With r2SCAN+D3(BJ), we obtain for BaAlCu₂ (R3m) a density of states within about 0.2 eV of the Fermi level of 0.644 states/eV per atom and a mean Fermi velocity of 4.780 10⁵ m/s.
With DFT (PBEsol), we obtain for Pd2In3 (P-3m1) (-1% uniaxial strain along [11-20]) a density of states within about 0.2 eV of the Fermi level of 0.294 states/eV per atom, an energy relative to the unstrained cell of 0.532 meV/atom and a uniaxial stress, positive in tension of -0.966 GPa.
With DFT (PBEsol), we obtain for PdNiGe (P4/nmm) a density of states within about 0.2 eV of the Fermi level of 0.167 states/eV per atom.
With hybrid DFT (HSE06), we obtain for L12 ZrPt₃ (Pm3̄m) (biaxial ε_∥ = -0.75%, (001) plane) a density of states within about 0.2 eV of the Fermi level of 0.101 states/eV per atom, an energy relative to the unstrained cell of 2.099 meV/atom and a mean in-plane stress, positive in tension of -2.830 GPa.
With DFT (r2SCAN), we obtain for Hf₂MoFe (Fm3̄m) a density of states within about 0.2 eV of the Fermi level of 1.246 states/eV per atom.
Calculations on Rh5InAl4 (P4/mmm) with TM yield a density of states within about 0.2 eV of the Fermi level of 0.276 states/eV per atom.
Calculations on Pt₂Se₃Te (P3m1) (pressurized to 0.5 GPa) with HSE06+D3(BJ) yield a density of states within about 0.2 eV of the Fermi level of 0.217 states/eV per atom.
With DFT (LDA), we obtain for Lu2Pd2Ge (Immm) a density of states within about 0.2 eV of the Fermi level of 0.612 states/eV per atom.
Calculations on orthorhombic platinum monosilicide (+2% [001] uniaxial strain, lateral dimensions fixed) with hybrid DFT (HSE06) yield a density of states within about 0.2 eV of the Fermi level of 0.182 states/eV per atom, an energy relative to the unstrained cell of 5.308 meV/atom and a uniaxial stress, positive in tension of 5.746 GPa.
Calculations on ZrTiNi₂Ge₄ (P4mm) with r2SCAN+rVV10 (remark: doubtful: the cells may be in different spin or electronic states, so their differences needn't come from the stated change) yield a density of states within about 0.2 eV of the Fermi level of 0.658 states/eV per atom.
With r2SCAN+SOC, we obtain for HfTiWN₃ (I4mm) (remark: doubtful) a density of states within about 0.2 eV of the Fermi level of 0.290 states/eV per atom.
With BLYP, we obtain for HfAl₂ (Cmmm) a density of states within about 0.2 eV of the Fermi level of 0.345 states/eV per atom.
With hybrid DFT (HSE06), we obtain for Co₂ZrGe₂ (I4/mmm) (biaxial ε_∥ = +1.6%, (110) plane) a density of states within about 0.2 eV of the Fermi level of 0.338 states/eV per atom, an energy relative to the unstrained cell of 8.538 meV/atom and a mean in-plane stress, positive in tension of 5.775 GPa.
Calculations on LaPtAs (I4₁md) (+3% (110) biaxial strain, out-of-plane dimension fixed) with HSE03 yield a density of states within about 0.2 eV of the Fermi level of 0.374 states/eV per atom, an energy relative to the unstrained cell of 31.04 meV/atom and a mean in-plane stress, positive in tension of 6.767 GPa.
Calculations on HfCuGaAl (Pmmm) with N12 yield a density of states within about 0.2 eV of the Fermi level of 0.323 states/eV per atom, a mean Fermi velocity of 6.514 10⁵ m/s, a shear modulus (Hill average) of 82.55 GPa, a Young's modulus (Hill average) of 197.4 GPa, a Drude plasma energy (mean over directions) of 5.179 eV and a resistivity times mean free path, ρλ (mean over directions) of 13.83 10⁻¹⁶ Ω m².
Calculations on MgZrPtAg (F4̄3m) with LDA (VWN) yield a density of states within about 0.2 eV of the Fermi level of 0.701 states/eV per atom and a mean Fermi velocity of 4.235 10⁵ m/s.